Calculated properties

Compound	System	Theory	Remark	Result
Ca-doped polar orthorhombic ZrO2 (Pca2₁) with Ca on 3.12% of cation sites and charge-compensating vacancies on 1.56% of O sites	stress-free, one Zr31CaO63 SQS, monodomain, 1 = long axis, 3 = polarization direction with fluorite as the nonpolar reference	r2SCAN+rVV10	not checked against measurements	piezoelectric constant e33 -1.49 C/m²; piezoelectric constant e31 -1.33 C/m²; piezoelectric constant e32 -1.86 C/m²; piezoelectric constant e15 -0.20 C/m²; piezoelectric constant e24 0.69 C/m²
wurtzite AlN co-doped with Ca (8.33% of cation sites) and Si (8.33% of cation sites)	0 GPa, Al40Ca4Si4N48 quasirandom supercell, single configuration, one polar domain	HSE06	not checked against measurements	piezoelectric constant e33 1.51 C/m²; piezoelectric constant e31 -0.53 C/m²; piezoelectric constant e15 -0.37 C/m²; piezoelectric constant e31,f of a clamped film -1.05 C/m²
Ni-doped polar orthorhombic HfO2 (Pca2₁) with Ni on 6.25% of cation sites and charge-compensating vacancies on 3.12% of O sites	stress-free, one Hf30Ni2O62 SQS, monodomain, 1 = long axis, 3 = polarization direction with fluorite as the nonpolar reference	r2SCAN	not checked against measurements	piezoelectric constant e33 -0.79 C/m²; piezoelectric constant e31 -1.20 C/m²; piezoelectric constant e32 -1.10 C/m²; piezoelectric constant e15 -0.13 C/m²; piezoelectric constant e24 0.59 C/m²
Pca2₁ Hf0.25Zr0.75O2 with 6.25% Ge on the cation sites	stress-free, one Zr23Hf7Ge2O64 SQS, monodomain, 1 = long axis, 3 = polarization direction with fluorite as the nonpolar reference	r2SCAN+rVV10	not checked against measurements	piezoelectric constant e33 -1.84 C/m²; piezoelectric constant e31 -2.35 C/m²; piezoelectric constant e32 -1.97 C/m²; piezoelectric constant e15 -0.41 C/m²; piezoelectric constant e24 0.96 C/m²
Er-doped polar orthorhombic HfO2 (Pca2₁) with Er on 6.25% of cation sites and charge-compensating vacancies on 1.56% of O sites	(001) film, 0% biaxial strain, Hf30Er2O63 SQS cell, single domain, axis 1 = long axis, axis 3 ∥ P (fluorite reference)	LDA	not checked against measurements	piezoelectric constant e33 -1.38 C/m²; piezoelectric constant e31 -1.02 C/m²; piezoelectric constant e32 -1.29 C/m²; piezoelectric constant e15 -0.11 C/m²; piezoelectric constant e24 0.68 C/m²
Hf0.5Zr0.5O2 (polar orthorhombic, No. 29) doped with Ga on 6.25% of cation sites and F on 3.12% of anion sites	stress-free, one Hf15Zr15Ga2O62F2 SQS, monodomain, 1 = long axis, 3 = polarization direction with fluorite as the nonpolar reference	PBEsol	not checked against measurements	piezoelectric constant e33 -1.50 C/m²; piezoelectric constant e31 -2.02 C/m²; piezoelectric constant e32 -1.63 C/m²; piezoelectric constant e15 -0.45 C/m²; piezoelectric constant e24 0.75 C/m²
wurtzite Al0.83Sc0.17N containing 16.7 at.% lanthanum relative to total cations	0 GPa, Al32Sc8La8N48 quasirandom supercell, single configuration, one polar domain	LDA	not checked against measurements	piezoelectric constant e33 2.35 C/m²; piezoelectric constant e31 -0.61 C/m²; piezoelectric constant e15 -0.62 C/m²; piezoelectric constant e31,f of a clamped film -1.89 C/m²
ZrO2:Y (Pca2₁, Y on 6.25% of cation sites, 1.56% of O sites vacant for charge balance), dopants filling adjacent (010) cation planes in turn	fully relaxed Zr30Y2O63 supercell, single-domain, x_1 along the long axis and x_3 along P, with P referenced to fluorite	HSE06	not checked against measurements	piezoelectric constant e33 -1.38 C/m²; piezoelectric constant e31 -1.79 C/m²; piezoelectric constant e32 -1.78 C/m²; piezoelectric constant e15 -0.29 C/m²; piezoelectric constant e24 0.62 C/m²
wurtzite AlN with Zn on 25% of the cation sites and Hf on 25% of the cation sites	stress-free, one quasi-random Al24Zn12Hf12N48 cell, single domain	PBEsol	not checked against measurements	piezoelectric constant e33 3.10 C/m²; piezoelectric constant e31 -0.57 C/m²; piezoelectric constant e15 -0.29 C/m²; piezoelectric constant e31,f of a clamped film -2.70 C/m²
Pca2₁ HfO2 with 6.25% Ti on the cation sites	(001) film, -3% biaxial strain, Hf30Ti2O64 SQS cell, single domain, axis 1 = long axis, axis 3 ∥ P (fluorite reference)	LDA	not checked against measurements	piezoelectric constant e33 -0.50 C/m²; piezoelectric constant e31 -0.63 C/m²; piezoelectric constant e32 -1.62 C/m²; piezoelectric constant e15 0.05 C/m²; piezoelectric constant e24 0.97 C/m²
aluminum- and gadolinium-doped Pca2_1 ZrO2 with the two dopants on 3.12% and 3.12% of the cation sites respectively and 1.56% of the O sites vacant for charge compensation	stress-free, one Zr30AlGdO63 SQS, monodomain, 1 = long axis, 3 = polarization direction with fluorite as the nonpolar reference	r2SCAN	not checked against measurements	piezoelectric constant e33 -1.50 C/m²; piezoelectric constant e31 -1.92 C/m²; piezoelectric constant e32 -1.76 C/m²; piezoelectric constant e15 -0.25 C/m²; piezoelectric constant e24 0.82 C/m²
polar orthorhombic (Pca21) ZrO2 with Sr on 3.12% of the cation sites and compensating vacancies on 1.56% of the O sites	(111) film at -1% biaxial strain, one quasi-random Zr31SrO63 cell, single domain, axis 1 the long one and 3 along the polarization as counted from fluorite	r2SCAN+rVV10	not checked against measurements	piezoelectric constant e33 -1.88 C/m²; piezoelectric constant e31 -1.33 C/m²; piezoelectric constant e32 -2.07 C/m²; piezoelectric constant e15 -0.20 C/m²; piezoelectric constant e24 0.66 C/m²
wurtzite Al0.67Sc0.33N with Zn on 8.33% of the cation sites and Ti on 8.33% of the cation sites	stress-free, one quasi-random Al24Sc16Ti4Zn4N48 cell, single domain	HSE06	not checked against measurements; functionals disagree widely	piezoelectric constant e33 2.99 C/m²
wurtzite AlN co-doped with Zn (25% of cation sites) and Ge (25% of cation sites)	0 GPa, Al24Zn12Ge12N48 quasirandom supercell, single configuration, one polar domain	LDA	not checked against measurements	piezoelectric constant e33 1.04 C/m²; piezoelectric constant e31 -0.51 C/m²; piezoelectric constant e15 -0.36 C/m²; piezoelectric constant e31,f of a clamped film -0.80 C/m²
Pca2₁ ZrO2 with 6.25% Ti on the cation sites	stress-free, one Zr30Ti2O64 SQS, monodomain, 1 = long axis, 3 = polarization direction with fluorite as the nonpolar reference	HSE06	not checked against measurements	piezoelectric constant e33 -1.69 C/m²; piezoelectric constant e31 -2.92 C/m²; piezoelectric constant e32 -2.18 C/m²; piezoelectric constant e15 -0.51 C/m²; piezoelectric constant e24 0.63 C/m²
wurtzite GaN co-doped with Mg (8.33% of cation sites) and Ti (8.33% of cation sites)	(0001) film, equibiaxial strain +2%, one SQS realization (Ga40Mg4Ti4N48), single polarization domain	r2SCAN	not checked against measurements	piezoelectric constant e33 1.27 C/m²; piezoelectric constant e31 -0.20 C/m²; piezoelectric constant e15 -0.13 C/m²; piezoelectric constant e31,f of a clamped film -0.60 C/m²
polar Pca2₁ ZrO2 with cation-site fractions of 3.12% Zn and 3.12% Mo	stress-free, one Zr30ZnMoO64 SQS, monodomain, 1 = long axis, 3 = polarization direction with fluorite as the nonpolar reference	LDA	not checked against measurements	piezoelectric constant e33 -1.88 C/m²; piezoelectric constant e31 -1.68 C/m²; piezoelectric constant e32 -1.87 C/m²; piezoelectric constant e15 -0.22 C/m²; piezoelectric constant e24 0.76 C/m²
wurtzite Al0.83Sc0.17N with Lu on 8.33% of the cation sites	stress-free, one quasi-random Al36Sc8Lu4N48 cell, single domain	HSE06	not checked against measurements	piezoelectric constant e33 2.19 C/m²; piezoelectric constant e31 -0.72 C/m²; piezoelectric constant e15 -0.28 C/m²; piezoelectric constant e31,f of a clamped film -1.85 C/m²
wurtzite GaN with Ca on 33.3% of the cation sites and Ta on 16.7% of the cation sites	stress-free, one quasi-random Ga24Ca16Ta8N48 cell, single domain	HSE06	not checked against measurements; functionals disagree widely	piezoelectric constant e33 -0.15 C/m²
aluminum- and germanium-doped Pca2_1 ZrO2 with the two dopants on 6.25% and 3.12% of the cation sites respectively and 1.56% of the O sites vacant for charge compensation	stress-free, one Zr29Al2GeO63 SQS, monodomain, 1 = long axis, 3 = polarization direction with fluorite as the nonpolar reference	r2SCAN+rVV10	not checked against measurements; the polar phase is strongly distorted	piezoelectric constant e33 -1.47 C/m²; piezoelectric constant e31 -1.25 C/m²; piezoelectric constant e32 -2.04 C/m²; piezoelectric constant e15 -0.17 C/m²; piezoelectric constant e24 1.05 C/m²
polar orthorhombic (Pca21) Hf0.25Zr0.75O2 with uncompensated vacancies on 4.69% of the O sites	stress-free, one quasi-random Zr24Hf8O61 cell, single domain, axis 1 the long one and 3 along the polarization as counted from fluorite	r2SCAN+rVV10	not checked against measurements	piezoelectric constant e33 -2.14 C/m²; piezoelectric constant e31 -1.40 C/m²; piezoelectric constant e32 -1.69 C/m²; piezoelectric constant e15 -0.21 C/m²; piezoelectric constant e24 0.68 C/m²
Zr-doped polar orthorhombic (Pca2_1) HfO2 with Zr on 75% of cation sites, the dopants filling adjacent cation planes normal to the polar phase's c axis in turn	fully relaxed Zr24Hf8O64 supercell, single-domain, x_1 along the long axis and x_3 along P, with P referenced to fluorite	HSE06	not checked against measurements	piezoelectric constant e33 -1.38 C/m²; piezoelectric constant e31 -1.96 C/m²; piezoelectric constant e32 -1.68 C/m²; piezoelectric constant e15 -0.32 C/m²; piezoelectric constant e24 0.62 C/m²
Pca2₁ Hf0.5Zr0.5O2 with 6.25% Ce on the cation sites	(001) film, -1% biaxial strain, Hf15Zr15Ce2O64 SQS cell, single domain, axis 1 = long axis, axis 3 ∥ P (fluorite reference)	PBEsol	not checked against measurements	piezoelectric constant e33 -1.21 C/m²; piezoelectric constant e31 -1.08 C/m²; piezoelectric constant e32 -1.56 C/m²; piezoelectric constant e15 -0.08 C/m²; piezoelectric constant e24 0.80 C/m²
polar orthorhombic (Pca21) HfO2 with Al on 12.5% of the cation sites, Ti on 6.25% of the cation sites and compensating vacancies on 3.12% of the O sites	stress-free, one quasi-random Hf26Al4Ti2O62 cell, single domain, axis 1 the long one and 3 along the polarization as counted from fluorite	r2SCAN	not checked against measurements; the polar phase is strongly distorted	piezoelectric constant e33 -2.09 C/m²; piezoelectric constant e31 -2.38 C/m²; piezoelectric constant e32 -1.57 C/m²; piezoelectric constant e15 -0.36 C/m²; piezoelectric constant e24 0.77 C/m²
polar orthorhombic (Pca21) ZrO2 with Be on 3.12% of the cation sites and compensating vacancies on 1.56% of the O sites	(001) film at 0% biaxial strain, one quasi-random Zr31BeO63 cell, single domain, axis 1 the long one and 3 along the polarization as counted from fluorite	PBEsol	not checked against measurements	piezoelectric constant e33 -1.95 C/m²; piezoelectric constant e31 -1.39 C/m²; piezoelectric constant e32 -1.90 C/m²; piezoelectric constant e15 0.01 C/m²; piezoelectric constant e24 0.76 C/m²
wurtzite AlN co-doped with Mg (16.7% of cation sites) and Si (16.7% of cation sites)	0 GPa, Al32Mg8Si8N48 quasirandom supercell, single configuration, one polar domain	r2SCAN+rVV10	not checked against measurements	piezoelectric constant e33 1.44 C/m²; piezoelectric constant e31 -0.58 C/m²; piezoelectric constant e15 -0.31 C/m²; piezoelectric constant e31,f of a clamped film -1.01 C/m²
polar orthorhombic (Pca21) ZrO2	(111) film at +1% biaxial strain, single domain, axis 1 the long one and 3 along the polarization as counted from fluorite	LDA	not checked against measurements	piezoelectric constant e33 -1.64 C/m²; piezoelectric constant e31 -1.43 C/m²; piezoelectric constant e32 -1.73 C/m²; piezoelectric constant e15 -0.23 C/m²; piezoelectric constant e24 0.79 C/m²
Pca2₁ HfO2 with 12.5% Ti on the cation sites	(111) film, 0% biaxial strain, Hf28Ti4O64 SQS cell, single domain, axis 1 = long axis, axis 3 ∥ P (fluorite reference)	PBEsol	not checked against measurements	piezoelectric constant e33 -1.79 C/m²; piezoelectric constant e31 -2.89 C/m²; piezoelectric constant e32 -2.03 C/m²; piezoelectric constant e15 -0.52 C/m²; piezoelectric constant e24 0.73 C/m²
Sc-doped wurtzite AlN (16.7% of cations replaced), dopants in full columns along [0001]	variable-cell relaxation to zero stress, Al40Sc8N48 supercell, single-domain state	HSE06	-	piezoelectric constant e33 2.03 C/m²; piezoelectric constant e31 -0.69 C/m²; piezoelectric constant e15 -0.29 C/m²; piezoelectric constant e31,f of a clamped film -1.53 C/m²
wurtzite Al0.75Sc0.25N with Gd on 16.7% of the cation sites	stress-free, one quasi-random Al28Sc12Gd8N48 cell, single domain	PBEsol	not checked against measurements	piezoelectric constant e33 2.52 C/m²; piezoelectric constant e31 -0.74 C/m²; piezoelectric constant e15 -0.33 C/m²; piezoelectric constant e31,f of a clamped film -2.46 C/m²
wurtzite GaN containing 50 at.% indium relative to total cations	0 GPa, Ga24In24N48 quasirandom supercell, single configuration, one polar domain	LDA	not checked against measurements	piezoelectric constant e33 1.07 C/m²; piezoelectric constant e31 -0.55 C/m²; piezoelectric constant e15 -0.39 C/m²; piezoelectric constant e31,f of a clamped film -0.91 C/m²
wurtzite GaN containing 8.33 at.% indium relative to total cations	(0001) film, equibiaxial strain +2%, one SQS realization (Ga44In4N48), single polarization domain	r2SCAN	not checked against measurements	piezoelectric constant e33 1.02 C/m²; piezoelectric constant e31 -0.23 C/m²; piezoelectric constant e15 -0.19 C/m²; piezoelectric constant e31,f of a clamped film -0.50 C/m²